Computed values

AlMe3 adsorbed on amorphous SiO2 with 4.1 F per nm², coverage 0.69 per nm², reacted: split into AlC2H6 (on F and O) and CH3 (on Si), 1 Al-C bond opened by rev-vdW-DF2//r2SCAN+rVV10 (remark: not checked against measurements; one small patch, and a learned potential made the glass; counts from the monomer, though the vapour can be largely dimers; the surface is metastable, as it has a lower form; other products may be lower) => ΔE_ads, reactive, from the gas phase (exothermic < 0) -2.14 eV
reduced-density amorphous InGaZnO4 (ρ = 5.53 g cm⁻³), In atom (bonded to 6 O at 2.09 to 2.41 Å), pristine structure from quench run 2 by LAK on r2SCAN geometries (remark: such values missed their lab check, which had only other elements; a learned potential made the glass) => C_Q (e²qQ/h) of ¹¹⁵In 52 MHz
gaseous Cu2(C11H23N2O)2 (C11H23N2O has SMILES CC(C)N=C([N-]C(C)C)OC(C)(C)C), from the crystal with space group Pbca, 4 formula units per primitive cell by rev-vdW-DF2 => permanent dipole moment 0.65 D, lowest harmonic frequency 12 cm⁻¹, average Cu–N bond length 1.871 angstrom, mean bridged Cu-Cu distance 2.423 Å
bare Ru(0001), reaction HfCl4 → HfCl3* + Cl* at a full inhibitor layer of pivalic acid (bound by tBuCOOH → C5H9O2* + ½ H2; 3.8 per nm²), 1.57 nm² cell by r2SCAN+rVV10 (remark: not checked against measurements) => E(adsorbed products) − E(separated reactants) -1.82 eV
gaseous MgMe⁻, singlet, anion of: methylmagnesium by ωB97X-D3(BJ) => distance between Mg and C 2.184 angstrom
PhEt adsorbed on Mo(110) precovered with 8.0 O per nm², 1.12 nm² cell, PhEt: ethylbenzene by RPBE//rev-vdW-DF2 (remark: the same calculation in rev-vdW-DF2 missed its lab check on clean surfaces; the layer rearranges into a higher form than its reference, and a lower one may exist) => adsorption energy ΔE_ads (exothermic negative) 0.01 eV, adsorption energy relative to that on the clean surface (positive = destabilized) 0.81 eV
the reaction Al(CH3CH(CH2)CH3)3Cl* → Al(CH3CH(CH2)CH3)3* + Cl* on Al/Ir-terminated IrAl(110) by harmonic transition-state theory on rev-vdW-DF2 (remark: this method missed its lab check on barriers; the barrier may be far too high, as the path may not begin at the reactant's lowest pose; only an estimate, as no saddle converged) => log₁₀(k_−1/s⁻¹), reverse step, per site with θ = 1 for each reacting adsorbate, T = 300 °C 3.9
hydroxylated monoclinic ZrO2(-111), with 4.5 bridging OH per nm², reaction Hf(MeCp)2Me2 → Hf(MeCp)2Me* + Me* (Hf(MeCp)2Me2 = dimethylbis(methylcyclopentadienyl)hafnium), 1.33 nm² cell by HSE06-D3(BJ)//r2SCAN+rVV10 (remark: r2SCAN+rVV10 missed its lab check on barriers) => reaction barrier from the adsorbed state 0.53 eV, TS energy relative to separated reactants -0.83 eV
silicon (100) surface, 2×1 dimer reconstruction, with one hydrogen atom on each dimer atom, reaction TiBr4 → TiBr3* + Br* (opening one of the surface's Si-Si bonds), lateral cell area: 1.18 nm² by HSE06-D3(BJ)//r2SCAN+rVV10 (remark: r2SCAN+rVV10 missed its lab check on barriers) => reaction barrier from the adsorbed state 1.26 eV, TS energy relative to separated reactants 0.60 eV
monoclinic hafnium oxide, gold interstitial defect, charge +2, spin 1/2, about Ci symmetry, nucleus: O with 1 Au at 2.09 Å and 3 Hf at 2.13 to 2.26 Å, 2.09 Å from the atom with the most spin, mean of 2 alike by r2SCAN on HSE06 geometries (remark: this charge is never the stable one; in a test radical the isotropic part was over 25% off the all-electron value) => isotropic ¹⁷O hyperfine constant A_iso -46.1 MHz, b(¹⁷O) in A∥ = a + 2b -23.5 MHz
GaAs (gallium arsenide), lanthanum dopant on a gallium site, uncharged defect, lanthanum relaxed away from the ideal site by PBEsol (partly with r2SCAN force constants) + T-matrix and Boltzmann transport (remark: the same calculation in r2SCAN missed its lab check; from a small supercell, whose images affect the defect strongly) => n_defect for a 10% reduction in κL at 300 K 3.2e+18 cm^-3, n_defect for a 50% reduction in κL at 300 K 6.4e+19 cm^-3
Ruddlesden-Popper Sr4Ti3O10, (001) film at +2% biaxial strain, space group Aea2 by LDA (remark: not checked against measurements) => strain energy E_strain relative to the zero-stress cell 143.1 meV per formula unit, average in-plane normal stress (positive in tension) 5.0 GPa
hfac ligand loss on Rh(111) (AlH2(hfac)* → AlH2* + hfac*), hfac: hexafluoroacetylacetonate by harmonic transition-state theory on optB88-vdW//rev-vdW-DF2 (remark: the same calculation in rev-vdW-DF2 missed its lab check on barriers; only an estimate, as no saddle converged) => 200 °C forward rate constant, log10(k/s⁻¹) 2.1, 300 °C forward rate constant, log10(k/s⁻¹) 4.0, 400 °C forward rate constant, log10(k/s⁻¹) 5.3, log10 γ at 300 °C, γ = reaction probability per gas-surface collision 0.0
Cu (copper) in Fm-3m, substitutional-interstitial Cl-H pair (Cl on the Cu site), cell with 108 lattice sites, defect–defect distance 4.03 Å, 1 bridging host atom, H 6-fold coordinated to Cu by RPBE on rescaled r2SCAN geometries (remark: not checked against measurements) => E_bind (> 0 attractive, < 0 repulsive) -0.027 eV
SiO2/Si(001) (model 3), Si dangling bond (backed by three Si, a centre of the Pb family) near the interface, 0.9 Å into the Si from interface 1, total charge 0, reaction: Si• + H2 → Si-H + H by RPBE (remark: one path at one site in one model; the released atom ends up bonded, not free; the same calculation in HSE06 missed its lab check) => initial-state energy relative to the isolated neutral dangling bond and gas-phase H2 0.31 eV, TS energy referenced to the separated reactants, neutral dangling bond and gas-phase H2 1.59 eV, energy of the final state with respect to the neutral dangling bond plus free H2 0.81 eV, energy of the separated products relative to the separated reactants 1.31 eV
α-PdCl2(110) slab, reaction Pd(CO)* + CO(g) → Pd(CO)2* at a top Pd atom (originally bonded to 4 Cl), lateral cell area of 1.55 nm² by rev-vdW-DF2//r2SCAN+rVV10 (remark: not checked against measurements; a state may be metastable) => energy of reaction for ligand uptake -0.59 eV
OH-terminated α-Al2O3(0001) with a bridging-OH coverage of 15.3 per nm², reaction O-AlCl2* + H2O → O-AlCl(OH)* + HCl (co-reactant's ligand exchange; following O-H* + AlCl3 → O-AlCl2* + HCl; the grafted Al is bonded to one O and two OH of the surface), 1.37 nm² slab cell by r2SCAN+rVV10 (remark: not checked against measurements) => binding energy before reaction (negative if bound) -0.79 eV, overall reaction energy, from separated reactants to separated products 0.21 eV
substitutional Ag on the Ta site in amorphous Ta4N5, averaged over sites by r²SCAN (remark: not checked against measurements; a learned potential made the glass; some hops differ from the host atom's; only 1 site gave a value; sites were chosen for an easy hop of the host's atom) => vacancy-hop activation energy relative to Ta self-diffusion (migration barrier difference minus binding energy) 0.63 eV
amorphous In2O3, O atom (bonded to 3 In; 2.35 Å from the defect) at an O vacancy holding two H (charge +2; as one H on metal and a hydroxyl; the missing O was bonded to 4 In; nearest metals In at 2.0 Å, In at 2.1 Å, In at 2.7 Å, In at 2.8 Å and In at 3.8 Å) by r²SCAN (remark: not checked against measurements; a learned potential made the glass; without the cell's charged background, about 0.2 eV higher per unit of positive charge; with the core hole its sign may differ) => O 1s binding energy shift in the initial-state approximation, relative to the O mean in the pristine film 0.44 eV, initial-state O 1s core-level binding energy shift relative to the same atom in the defect-free structure 0.53 eV
amorphous In-Ga-Zn oxide (In:Ga:Zn = 3:1:2), O atom (bonded to 1 In and 3 Zn; 3.23 Å from the defect) at an O vacancy holding one H (charge -1; as H on metal; the missing O was bonded to 2 In and 2 Zn; nearest metals In at 1.3 Å, In at 1.7 Å, In at 2.8 Å, Zn at 3.8 Å and Ga at 3.8 Å) by LAK on r2SCAN geometries (remark: such values missed their lab check; a learned potential made the glass; metals trap two of the electrons, and in HSE06 such forms are almost never as stable as charge +1) => ¹⁷O quadrupolar coupling constant C_Q -2.46 MHz